We ran r²SCAN on an N vacancy with added S near the interface of SiO2 on Si3N4 (1.1 Å deep in a-SiO$_2$, measured from interface 1) (remark: one site in one model; shallow levels aren't counted) and found that its stable charge with the Fermi level at the VBM of amorphous Si3N4 is 1 e and its stable charge with the Fermi level at the CBM of amorphous Si3N4 is -1 e.